{"compound": "In4P3As", "space_group": "R3m", "system": "Pb substituting for In (site 3 of 4), 1 in 16", "method": "GGA-PBEsol", "substitutional energy [eV]": 1.36}
{"compound": "barium strontium titanium oxide (BaSrTi2O6)", "space_group": "#107", "system": "N at the O position (6-fold site), 1 out of 24", "method": "SevenNet-l3i5 (machine-learned potential)", "substitutional energy [eV]": 4.87}
{"compound": "magnesium tin cadmium selenide (Mg2SnCdSe4)", "space_group": "#123", "system": "In at the Cd position, 1 out of 4", "method": "LDA", "remark": "doubtful: it includes the strain energy of another functional's geometry", "substitutional energy [eV]": 0.13}
{"compound": "In2Al3Sb2As3", "space_group": "#8", "system": "Si at the Sb position (next to 1 Al and 3 In), 1 out of 6", "method": "r²SCAN", "remark": "doubtful", "substitutional energy [eV]": 0.74}
{"compound": "HfNbCN", "space_group": "#160", "system": "Zr at the Nb position, 1 out of 7", "method": "PET-OMat-S (machine-learned potential)", "substitutional energy [eV]": -1.31}
{"compound": "CdZnSSe", "space_group": "#156", "system": "I at the S position, 1 out of 9", "method": "PET-MAD-S 1.6 (machine-learned potential)", "substitutional energy [eV]": 0.72}
{"compound": "lanthanum boride (LaB6)", "space_group": "#221", "system": "Sr at the La position, 1 out of 4", "method": "r²SCAN", "remark": "doubtful", "substitutional energy [eV]": 0.66}
{"compound": "Si2CGe", "space_group": "#1", "system": "As at the Ge position (site 3 of 3), 1 out of 6", "method": "rev-vdW-DF2", "remark": "doubtful: it includes the strain energy of another functional's geometry", "substitutional energy [eV]": 0.10}
{"compound": "platinum mercury selenide (Pt2HgSe3)", "space_group": "#164", "system": "Ga at the Pt position (4-fold site), 1 out of 12", "method": "PET-OMAD-S (machine-learned potential)", "substitutional energy [eV]": 0.39}
{"compound": "Mg-Al compound MgAl3", "space_group": "#65", "system": "Sn at the Mg position, 1 out of 8", "method": "PET-OMAD-S (machine-learned potential)", "substitutional energy [eV]": 0.46}
{"compound": "SnMoS4", "space_group": "P-6m2", "system": "In substituting for Sn, 1 in 4", "method": "PBE+D3(BJ)", "substitutional energy [eV]": 0.18}
{"compound": "copper gallium aluminum oxide (Cu2GaAlO4)", "space_group": "#164", "system": "Cd at the Ga position, 1 out of 4", "method": "GGA-PBEsol", "substitutional energy [eV]": 3.96}
{"compound": "cubic BaSnO3", "system": "Nb at the Sn position, 1 out of 7", "method": "GGA-PBE", "remark": "doubtful: it includes the strain energy of another functional's geometry", "substitutional energy [eV]": -4.87}
{"compound": "hafnium zirconium nitride (Hf3ZrN4)", "space_group": "#221", "system": "Mo at the Zr position, 1 out of 4", "method": "LDA", "remark": "doubtful: it includes the strain energy of another functional's geometry", "substitutional energy [eV]": 3.05}
{"compound": "TaNbN", "space_group": "P31m", "system": "O substituting for N (site 2 of 2), 1 in 9", "method": "SevenNet-l3i5 (machine-learned potential)", "substitutional energy [eV]": 0.01}
{"compound": "TiNb2MoN4", "space_group": "P-6m2", "system": "Sb substituting for Mo, 1 in 4", "method": "r²SCAN+rVV10", "remark": "doubtful: it includes the strain energy of another functional's geometry", "substitutional energy [eV]": 5.35}
{"compound": "Ti-Nb-Mo compound TiNb2Mo4", "space_group": "#8", "system": "Sn at the Nb position (14-fold site), 1 out of 8", "method": "GGA-PBEsol", "substitutional energy [eV]": -0.21}
{"compound": "tantalum tin selenide (TaSn2Se6)", "space_group": "#164", "system": "Bi at the Sn position, 1 out of 8", "method": "rev-vdW-DF2", "remark": "doubtful: it includes the strain energy of another functional's geometry", "substitutional energy [eV]": 0.77}
{"compound": "OsO2", "space_group": "P42/mnm", "system": "N substituting for O, 1 in 16", "method": "GGA-PBEsol", "substitutional energy [eV]": 1.88}
{"compound": "Ge7Sn", "space_group": "#156", "system": "Sb at the Ge position (site 6 of 7), 1 out of 28", "method": "r²SCAN", "remark": "doubtful: it includes the strain energy of another functional's geometry", "substitutional energy [eV]": 0.57}
{"compound": "scandium lanthanum aluminum oxide (Sc2LaAlO6)", "space_group": "#146", "system": "Sn at the Al position, 1 out of 4", "method": "WC", "remark": "doubtful: it includes the strain energy of another functional's geometry", "substitutional energy [eV]": 4.44}
{"compound": "1T-SnSe2", "space_group": "P-3m1", "system": "In substituting for Sn, 1 in 9", "method": "PBEsol+D3(BJ)", "remark": "doubtful: it includes the strain energy of another functional's geometry", "substitutional energy [eV]": 0.37}
{"compound": "GaAlN2", "space_group": "Cm", "system": "B substituting for Ga (site 1 of 2), 1 in 8", "method": "GGA-PBE", "remark": "doubtful", "substitutional energy [eV]": 0.55}
{"compound": "Ga3As2Sb", "space_group": "P3m1", "system": "Ge substituting for Sb (site 2 of 2), 1 in 6", "method": "LDA", "remark": "doubtful: it includes the strain energy of another functional's geometry", "substitutional energy [eV]": 0.30}
{"compound": "SnSSe", "space_group": "P3m1", "system": "Cl substituting for S (site 3 of 3), 1 in 12", "method": "PBE+D3(BJ)", "substitutional energy [eV]": -0.40}
{"compound": "ScCu2N2Cl", "space_group": "#187", "system": "Sr at the Sc position, 1 out of 4", "method": "vdW-DF-cx", "remark": "doubtful: it includes the strain energy of another functional's geometry", "substitutional energy [eV]": 3.50}
{"compound": "yttrium aluminum nitride (Y3AlN4)", "space_group": "#166", "system": "C at the N position (next to 6 Y), 1 out of 16", "method": "GGA-PBE", "remark": "doubtful: it includes the strain energy of another functional's geometry", "substitutional energy [eV]": 4.21}
{"compound": "Ag-Al compound AgAl", "space_group": "#6", "system": "Ga at the Al position (site 2 of 4), 1 out of 16", "method": "GGA-PBEsol", "substitutional energy [eV]": 0.09}
{"compound": "WGeSi", "space_group": "#107", "system": "Sn at the Ge position, 1 out of 9", "method": "RPBE", "remark": "doubtful: it includes the strain energy of another functional's geometry", "substitutional energy [eV]": 1.23}
{"compound": "magnesium scandium gallium oxide (MgScGaO4)", "space_group": "#160", "system": "Au at the Mg position, 1 out of 4", "method": "MACE-MPA-0 (machine-learned potential)", "substitutional energy [eV]": 7.02}
{"compound": "strontium phosphide (Sr3P4)", "space_group": "#9", "system": "Si at the P position (8-fold site), 1 out of 16", "method": "GGA-PBE", "remark": "doubtful: it includes the strain energy of another functional's geometry", "substitutional energy [eV]": 1.20}
{"compound": "SrFeCO2", "space_group": "#123", "system": "Ni at the Fe position, 1 out of 6", "method": "GGA-PBE", "substitutional energy [eV]": 1.17}